formula; symmetry; case; method; remark; mean electron effective mass [m_e]
ZrSi3C4; R3m; -; DFT (PBEsol); -; 0.64
ferric titanate; Cmc21; under uniaxial strain of +1.5% in the [100] direction; DFT (PBE); -; 2.15
ordered GaSe0.5S0.5; P63mc; (0001)-plane biaxial strain: -1.5%, cell clamped out of plane; PBEsol+D3(BJ); doubtful; 0.47
ordered GeS0.25Se0.75; Pm; -0.8% equibiaxial strain in (001); rev-vdW-DF2; -; 0.23